Computed values

* amorphous Al0.59P0.23Si0.18O1.82: r2SCAN+rVV10 (remark: a learned potential made the glass; this method failed its lab check; its conductivities tend to be low) thermal conductivity at 300 K from Allen-Feldman theory 1.03 W/(m K), thermal diffusivity coefficient at 300 K 0.497 mm²/s